{"formula": "CaCu2Al2", "sg": "I4/mmm", "xc": "r2SCAN meta-GGA", "nearest-neighbour Cu–Al distance [Å]": 2.43, "nearest-neighbour Ca–Cu distance [Å]": 3.26}
{"formula": "titanium tantalum carbide Ti₂TaC₃", "sg": "Pnma, #62", "xc": "r2SCAN meta-GGA", "plasma energy ħω_p [eV]": 5.16, "rms electron group velocity at EF [×10⁵ m/s]": 6.49, "figure of merit ρ0λ [×10⁻¹⁶ Ω m²]": 12.5, "minimum plasma frequency [eV]": 4.99, "Drude plasma energy (maximum over directions) [eV]": 5.49, "ρ0λ along the best axis [×10⁻¹⁶ Ω m²]": 11.2}
{"formula": "intermetallic Mn₂Pd₉Au", "sg": "P4/mmm, #123", "xc": "r2SCAN meta-GGA", "N(EF) including spin-orbit coupling [per eV per atom]": 0.84}
{"formula": "intermetallic CaRh₂In₉", "sg": "P6/mmm, #191", "xc": "r2SCAN meta-GGA", "E_form [eV atom⁻¹]": -0.36}